Calculated properties

* monoclinic C1 Ga1 Mn2 (space group C2/m, No. 12): r²SCAN avg. NN distance at the Mn site (3 neighbors) 1.983 angstrom